First-principles data

Ir diffusion by exchange with a vacancy in Ru2Al3 in I4/mmm (at an Al lattice site with a paired Al vacancy, rich limits bounded by the pure elements or by spontaneously forming vacancies, no competing compounds included) was studied in PBEsol on r²SCAN geometries (remark: the same calculation in r2SCAN missed its lab check; an upper bound; diffusion in real samples may be far faster), where its Q with thermal equilibrium vacancies (Ru-rich limit) equals 2.61 eV and its Q with thermal equilibrium vacancies (Al-rich limit) equals 3.73 eV.

La diffusion by exchange with a vacancy in tantalum hemicarbide (Ta2C) in P-3m1 (at a Ta lattice site with a paired Ta vacancy, rich limits bounded by the pure elements or by spontaneously forming vacancies, no competing compounds included) was studied in optB86b-vdW on r²SCAN geometries (remark: the same calculation in r2SCAN missed its lab check; diffusion in real samples may be far faster), where its Q with thermal equilibrium vacancies (Ta-rich limit) equals 7.50 eV and its Q with thermal equilibrium vacancies (C-rich limit) equals 6.51 eV.